Calculated properties

formula, symmetry, system, theory, "computed direct gap Eg,dir [eV]"
CTe2, Pbcn, at 2 GPa, r2SCAN+rVV10, 0.486
Al10MgO16, R3m, +0.8% uniaxial strain along [1-100], DFT (r2SCAN), 5.615